trigonal Co₂NiSi₆ (space group P3̄m1, No. 164), +1.2% biaxial strain in the (11-20) plane | GFN1-xTB (tight binding) | total energy per atom referenced to zero strain: 2.097 meV per atom | mean biaxial stress (tension positive): 1.938 GPa
monoclinic Hf₃NbN₄ (space group C2/m, No. 12), -2.4% biaxial strain in the (010) plane | PET-OMat-S (machine-learned potential) | total energy per atom referenced to zero strain: 20.53 meV per atom | mean biaxial stress (tension positive): -12.31 GPa
Ag11CuSn4 (space group Pm), -3% biaxial strain in the (001) plane, other dimensions held | GGA-PBE | total energy per atom referenced to zero strain: 21.90 meV per atom | mean biaxial stress (tension positive): -6.606 GPa
tetragonal Sc₂Ru₃Ni₃C₂ (space group P4̄m2, No. 115), -1% biaxial strain in the (001) plane | MACE-MPA-0 (machine-learned potential) | total energy per atom referenced to zero strain: 2.924 meV per atom | mean biaxial stress (tension positive): -3.834 GPa
orthorhombic TiSnS₄ (space group Imma, No. 74), +1% uniaxial strain along [010], other dimensions held | DFT-LDA | total energy per atom referenced to zero strain: 0.471 meV per atom | uniaxial stress σ (positive in tension): 0.743 GPa
H (space group Cmmm), +0.75% shear strain between [010] and [100] | PET-OMAD-S+D3(BJ) (machine-learned potential) (remark: doubtful: it relaxed to a cell whose proportions differ from the given one's by over 8%) | total energy per atom referenced to zero strain: -0.002 meV per atom | shear component of the stress tensor: 0.000 GPa
hexagonal Al₆SiGe (space group P6̄m2, No. 187), +3% uniaxial strain along [1-100] | PET-OMAD-S (machine-learned potential) | total energy per atom referenced to zero strain: 2.333 meV per atom | uniaxial stress σ (positive in tension): 1.565 GPa
GaAl2Sb3 (space group Imm2), +2.25% uniaxial strain along [010] | GGA-PBEsol | total energy per atom referenced to zero strain: 3.400 meV per atom | uniaxial stress σ (positive in tension): 1.670 GPa | hole eff. mass (directional harmonic avg.): 0.127 m_e